At the DFT-r2SCAN level, the Sc_Hf-V_O complex in ordered Hf0.5Zr0.5O2 [Pc] (O site, 2 Hf + 1 Zr neighbours at a mean 2.11 Å, net moment 1 μB at charge -2 and 0 μB at charge -3, metastable form at charge -2) (remark: the pair isn't bound at some charges; such barriers missed their lab check, and real ones can be far lower) shows a classical activation energy for electron capture at charge -2, from the CC diagram of 0.21 eV.

At the r²SCAN ΔSCF level, the Be_In-O_P complex in cubic InP [F-43m] (charge +2, atom: Be with 1 O at 1.50 Å and 2 P at 2.14 Å, part of the defect) (remark: such values missed their lab check, which had only other elements; one k-point can split like atoms by about 0.3 eV) shows a Be 1s BE shift referenced to the beryllium-on-indium defect with charge -1 of 0.93 eV.